Calculated properties

Formula; Symmetry; System; Theory; Remark; Result
ZB InP; -; zirconium at the indium position, charge +1, atom: P with 1 Zr at 2.53 Å and 3 In at 2.60 Å, 2.5 Å from the defect; HSE06 ΔSCF on r²SCAN geometries; "such values missed their lab check, which had only other elements; one k-point can split like atoms by about 0.3 eV"; P 2p core-level shift relative to the perfect crystal 0.21 eV
4H-SiC; -; pair made of phosphorus at the silicon position and a carbon vacancy, 4H polytype, charge +1, on the C site with 4 Si at 1.88 to 1.90 Å and the Si site with 4 C at 1.89 to 1.90 Å, atom: P with 3 C at 1.86 Å, part of the defect; HSE06 ΔSCF on r²SCAN geometries; such values missed their lab check, which had only other elements; ΔEB(P 2p) relative to P_Si (q = +1) -2.03 eV
β-Si3N4; P63/m; P on Si's site next to interstitial H, charge 0, atom: P with 3 N at 1.73 to 1.79 Å, part of the defect; HSE06 ΔSCF on r²SCAN geometries; such values missed their lab check, which had only other elements; ΔEB(P 2p) relative to P_Si (q = +1) -2.74 eV
zinc-blende GaP; -; phosphorus self-interstitial, charge -1, atom: P with 1 P at 2.12 Å and 2 Ga at 2.25 to 2.29 Å, part of the defect; r²SCAN ΔSCF; such values missed their lab check, which had only other elements; "P 2p core-level shift relative to the perfect crystal -1.36 eV; initial-state contribution to the P 2p core-level shift relative to the perfect crystal -1.33 eV; final-state term of the P 2p CLS (referenced to the defect-free bulk) -0.03 eV"